Task: estimate the r2SCAN+D3(BJ)-ATM result for oxygen substituting for nitrogen (site 1 of 4) in Hf₄Ti₃N₇ (R3̄m) (14.3% O doping).
Answer: density of states within about 0.4 eV of the Fermi energy 0.380 states/eV per atom

Q: What does PBE+D3(BJ) give for bismuth substituting for selenium (site 1 of 2) in 4Hb-tantalum(IV) selenide (site fraction 1/24)?
A: The density of states within about 0.4 eV of the Fermi energy is 0.546 states/eV per atom.

Task: estimate the DFT (LDA) result for neutral antisite tin on the germanium sublattice in GeSi₃C₃Sn (P3m1) (supercell size: 32 atoms).
Answer: density of states within about 0.4 eV of the Fermi energy 0.151 states/eV per atom

Task: estimate the DFT-PBE result for Al substituting for C in Si7C (R3) (1 in 4).
Answer: density of states within about 0.4 eV of the Fermi energy 0.186 states/eV per atom

Task: estimate the DFT-PBEsol result for Co substituting for Al (next to 6 Al, 1 Cu and 4 Pt) in PtCuAl3 (P-3m1) (1 in 18).
Answer: density of states within about 0.4 eV of the Fermi energy 0.296 states/eV per atom, spin polarization near the Fermi level -32.02 %, total spin moment per cell 1.832 μ_B and maximum local spin moment 1.568 μ_B

Q: What does AM05 give for fcc iridium (Fm3̄m)?
A: The density of states within about 0.4 eV of the Fermi energy is 0.978 states/eV per atom.

Q: What does DFT-PBEsol give for tin substituting for indium in Al₃In (R3̄m) (doped with 11.1% tin and biaxially strained by -1.5% in the (111) plane)?
A: The density of states within about 0.4 eV of the Fermi energy is 0.440 states/eV per atom.

Task: estimate the DFT-PBE result for zirconium substituting for tantalum in TaWMoP₃ (P3m1) (site fraction 1/4).
Answer: density of states within about 0.4 eV of the Fermi energy 0.403 states/eV per atom

Q: What does optB88-vdW give for Zr substituting for Ti in TiNbH4 (R-3m) (1 in 4)?
A: The density of states within about 0.4 eV of the Fermi energy is 0.398 states/eV per atom.

Task: estimate the DFT (r2SCAN) result for neutral antisite lanthanum on the gallium sublattice (next to 6 La and 3 Mg) in MgLaGa (P31m) (supercell size: 27 atoms).
Answer: density of states within about 0.4 eV of the Fermi energy 0.602 states/eV per atom

Task: estimate the DFT (LDA) result for silver on a lattice site in face-centered cubic platinum (site fraction 1/27).
Answer: density of states within about 0.4 eV of the Fermi energy 1.484 states/eV per atom

Q: What does DFT-PBE give for Hf2TaNbB8 (Pmmm)?
A: The density of states within about 0.4 eV of the Fermi energy is 0.231 states/eV per atom.

Q: What does r2SCAN+rVV10 give for a neutral Ni vacancy in Co2NiSi6 (C2/m) (36-atom cell)?
A: The density of states within about 0.4 eV of the Fermi energy is 0.253 states/eV per atom.

Q: What does DFT-PBE give for bismuth substituting for germanium in NaAlGe (P4/nmm) (site fraction 1/8)?
A: The density of states within about 0.4 eV of the Fermi energy is 0.178 states/eV per atom.

Task: estimate the PW91 result for In substituting for Si (site 2 of 2) in SnSi2Ge3 (P3m1) (1 in 8).
Answer: density of states within about 0.4 eV of the Fermi energy 0.133 states/eV per atom

Q: What does DFT-PBE give for a neutral Fe vacancy in B2 CoFe (Pm-3m) (32-atom cell)?
A: The density of states within about 0.4 eV of the Fermi energy is 0.562 states/eV per atom, the spin polarization near the Fermi level is -47.08 %, the total spin moment per cell is 69.65 μ_B and the maximum local spin moment is 2.840 μ_B.

Task: estimate the DFT (r2SCAN) result for Na₃Au (Fm3̄m).
Answer: density of states within about 0.4 eV of the Fermi energy 0.278 states/eV per atom

Q: What does DFT (LDA) give for NbWTe4 (P-6m2) (remark: doubtful: the average over energy may be far from the value at the Fermi level itself, and can even change the other way)?
A: The density of states within about 0.4 eV of the Fermi energy is 0.476 states/eV per atom.

Task: estimate the DFT-PBE result for Si₂GeC (P4̄m2).
Answer: density of states within about 0.4 eV of the Fermi energy 0.182 states/eV per atom

Task: estimate the DFT (r2SCAN) result for LaBC (I4mm).
Answer: density of states within about 0.4 eV of the Fermi energy 0.380 states/eV per atom

Q: What does WC give for zinc substituting for silver (site 3 of 4) in AgAl (Pm) (doped with 25% zinc and biaxially strained by +1.5% in the (001) plane) (remark: doubtful: the k-mesh, or the interpolation on it, may be too coarse)?
A: The density of states within about 0.4 eV of the Fermi energy is 0.342 states/eV per atom.

Task: estimate the revPBE+D3(BJ) result for Au₂CuSn₃ (P3̄1m).
Answer: density of states within about 0.4 eV of the Fermi energy 0.344 states/eV per atom, Voigt–Reuss–Hill shear modulus 29.73 GPa, VRH Young's modulus 80.45 GPa, elastic tensor component C11 117.8 GPa, elastic tensor component C12 83.27 GPa and elastic tensor component C13 61.51 GPa

Q: What does DFT (r2SCAN) give for PtNi₃Al₄ (C2/m)?
A: The density of states within about 0.4 eV of the Fermi energy is 0.376 states/eV per atom.

Task: estimate the WC result for SrPd₂As₂ (I4/mmm).
Answer: density of states within about 0.4 eV of the Fermi energy 0.416 states/eV per atom